First-principles data

We ran DFT (r2SCAN) on CsTl2Cu2F7 (Immm) and found that its distance to the next valence band of its spin is 0.02 eV.
We ran DFT (r2SCAN) on Ag2MgZr2F14 (C2/m) and found that its distance to the next valence band of its spin is 0.06 eV.
We ran r²SCAN+U on KCaMoF6 (P-31c) and found that its distance to the next valence band of its spin is 0.00 eV.
When La3 Rb3 Se8 U1 (R-3m) is calculated with r²SCAN+rVV10, the distance to the next valence band of its spin is 0.03 eV.
We ran r²SCAN+U+rVV10 on MnSn2I6 (P-31m) and found that its distance to the next valence band of its spin is 0.06 eV.
We ran r²SCAN+U on Al1 Co1 Mg30 O32 (P4/mmm) and found that its distance to the next valence band of its spin is 0.16 eV and its distance to the valence top of the other spin is 0.70 eV.
We ran r²SCAN+rVV10 on K3 Te6 Tl1 U2 (C2/m) and found that its distance to the next valence band of its spin is 0.09 eV.
When Rb2Bi2US6 (C2/m) is calculated with r²SCAN+rVV10, the distance to the next valence band of its spin is 0.00 eV.
We ran DFT (r2SCAN) on Am1 Ba2 Cd1 O6 (Fm-3m) and found that its distance to the next valence band of its spin is 0.00 eV.
We ran r²SCAN+U on MnNbO4 (C2/m) and found that its distance to the next valence band of its spin is 0.18 eV.
When K1 Mn1 Pu1 S3 (Cmcm) is calculated with r²SCAN+rVV10, the distance to the next valence band of its spin is 0.00 eV.
We ran r²SCAN+rVV10 on H4 Mo1 N1 Ni1 Se4 (P1) and found that its distance to the next valence band of its spin is 0.32 eV.
We ran r²SCAN+U+rVV10 on FeF2·2H2O (C2/m) and found that its distance to the next valence band of its spin is 1.61 eV.
When Ba12GaSi3S20 (Pm) is calculated with r²SCAN+rVV10, the distance to the next valence band of its spin is 0.00 eV.
When Fe2Mo2O7(SeO3)2·H2O (C2/c) is calculated with r²SCAN+U, the distance to the next valence band of its spin is 0.00 eV.
We ran r²SCAN+U on Ba1 La1 Mn1 Nb1 O6 (P1) and found that its distance to the next valence band of its spin is 0.10 eV.